Calculated properties

Crystal	System	Theory	Remark	Reverse barrier height with respect to the products in their adsorbed state [eV]	Overall reaction barrier, maximum energy rise from any state to a subsequent state, including product desorption [eV]
amorphous SiO$_2$ with 4.1 OH/nm²	reaction O-H* + SiMe2(NMe2)2 → O-SiMe2(NMe2)* + HNMe2 (first ligand exchange), 1.45 nm² cell	RPBE//r2SCAN+rVV10	r2SCAN+rVV10 missed its lab check on barriers; a higher saddle may lie on the way; one patch of a glass that a learned potential made; other bonds change too; the saddle covers only a later part of the step	1.04	1.31